a ferroelectric o-phase (Pca21) ZrO2 (001) layer between two grounded W (110) contacts (8 cation planes thick, bcc W strained to fit the film, abrupt single-domain model, polarization counted from cubic fluorite, with 1/2 O added and 1/2 H added for each outermost cation at its top interface, polarized away from the top interface) was studied in PBEsol with a finer k-mesh on r2SCAN+rVV10 geometries (remark: not checked against measurements; includes any change in the interface's reconstruction), where its uncorrected OH incorporation energy at the interface, relative to the stoichiometric interface and to O2 and H2 at 0 K equals -4.39 eV per OH added.
Within PBEsol on r2SCAN+rVV10 geometries, a shorted capacitor of polar (Pca21) Hf0.5Zr0.5O2 (111) between Ir(111) electrodes (6 cation planes thick, ordered alloy, fcc Ir strained to fit the film, abrupt single-domain model, polarization counted from cubic fluorite, with 1/2 O added and 1/2 H added for each outermost cation at its top interface, polarized toward the top interface) (remark: not checked against measurements; includes any change in the interface's reconstruction) is found to have an uncorrected OH incorporation energy at the interface, relative to the stoichiometric interface and to O2 and H2 at 0 K of -2.67 eV per OH added.
Within LDA on r2SCAN+rVV10 geometries, a shorted Hf0.5Zr0.5O2-based FeCAP (Pca21 phase, (111) orientation) with Pt(111) electrodes (6 cation planes thick, ordered alloy, fcc Pt strained to fit the film, abrupt single-domain model, polarization counted from cubic fluorite, with 1/2 O added and 1/2 H added for each outermost cation at its top interface, polarized toward the top interface) (remark: not checked against measurements; an electrode reconstructed; an electrode reconstructed in the reference capacitor; includes any change in the interface's reconstruction) is found to have an uncorrected OH incorporation energy at the interface, relative to the stoichiometric interface and to O2 and H2 at 0 K of -2.75 eV per OH added.
a shorted metal-ferroelectric-metal structure of Pca2_1 Hf0.5Zr0.5O2(001) with Ti-terminated TiN(111) as top and bottom electrodes (8 cation planes thick, ordered alloy, rock-salt TiN strained to fit the film, abrupt single-domain model, polarization counted from cubic fluorite, with 1/2 O added and 1/2 H added for each outermost cation at its top interface, polarized away from the top interface) was studied in PBEsol on r2SCAN+rVV10 geometries (remark: not checked against measurements; the film became distorted at an interface; the reference film became distorted at an interface; includes any change in the interface's reconstruction), where its uncorrected OH incorporation energy at the interface, relative to the stoichiometric interface and to O2 and H2 at 0 K equals -5.57 eV per OH added.